Simulation summary

With r2SCAN+U, we obtain for tetragonal scandium orthoniobate (P4/nbm, tetragonal) a magnetic moment of 0.00 μB per atom.
Calculations on cubic NaSmTe2 (Fd-3m, cubic) with PBE yield a formation energy of -1.33 eV per atom.
Calculations on cubic BaSrBiScO6 (F-43m, cubic) with r²SCAN yield a volume of 14.4 Å³ per atom.
With r²SCAN, we obtain for hexagonal GdPtSn (P-62m, hexagonal) a theoretical band gap of 0.00 eV.
With PBE, we obtain for H(i) in tetragonal Sm2MgGa2 (P4/mbm, tetragonal) (remark: 4f moments left out) a binding energy of one added H atom of 0.67 eV, a volume that one added H atom takes up of -2.9 Å³ and a change of the cell's net moment with one H atom added of 0.00 μB.
Calculations on monoclinic Ti3W2O11Cl2 (P21, monoclinic) with r2SCAN+rVV10 yield a shear modulus of 36 GPa and a Young's modulus of 88 GPa.
Calculations on Mn6Au2Sn (P4/mmm) with r²SCAN yield a largest atomic moment of 4.18 μB, a magnetisation of 0.33 T, a size of the spin polarisation at Fermi level of 15 % and a lead of parallel spins over the best other order of -246 meV per magnetic atom.
With HSE06, we obtain for Ac2BiSb (R-3m) a theoretical band gap of 0.00 eV.